First-principles data

Task: estimate the harmonic transition-state theory on optB88-vdW//rev-vdW-DF2 result for the reaction Mo(CH2CHCH2)Cp(CO)2* → Mo(CH2CHCH)Cp(CO)2* + H* on Mo(110) precovered with 9.1 NH per nm² (1.75 nm² cell) (remark: the same calculation in rev-vdW-DF2 missed its lab check on clean surfaces' barriers; the layer has a lower arrangement that the search missed; the layer rearranges into a higher form than its reference, and a lower one may exist; may be too fast, as any rise to the separated fragments isn't counted).
Answer: log10(k$_f$/s⁻¹) at 200 °C 2.2, log10(k$_f$/s⁻¹) at 300 °C 4.1, log10(k$_f$/s⁻¹) at 400 °C 5.4 and log10(reaction probability per collision from the gas) at 300 °C, site blocking by the layer ignored 0.0